DFT results

CaLa$_{2}$Ir [R$\bar{3}$m, no. 166], (11$\bar{2}$0) facet, 8.3 Å thick film; optB88-vdW; density of states within about 0.2 eV of the Fermi level 1.031 states/eV per atom